Computed values

compound & case & method & remark & Arrhenius activation energy of the reaction from the adsorbed state (250 °C) [eV] & log10 of the rate constant of the reaction from the adsorbed state in s⁻¹ (250 °C) & log10 of the reverse rate constant in s⁻¹ (250 °C) & log10 of the reaction probability per collision (250 °C) \\
\hline
bare Cu(111) & reaction [C4H10N]* + Hf(NMe2)4 → NMe2* + [C4H10N]Hf(NMe2)3 (Hf(NMe2)4 = tetrakis(dimethylamido)hafnium) at a full inhibitor layer of butylamine (bound by BuNH2 → C4H10N* + ½ H2; 6.1 per nm²), less one molecule per cell,, 1.48 nm² cell, gas at 10 Pa & transition-state theory on optB88-vdW//r2SCAN+rVV10 & not checked against measurements; a higher saddle may lie on the way; an inhibitor lifts off the surface, over an unknown barrier; from a constrained structure, not a true saddle; includes a rearrangement of the surface; the top may be a constrained point on the way into the layer; with estimated vibrations & 1.71 & -6.5 & 7.2 & -18.4 \\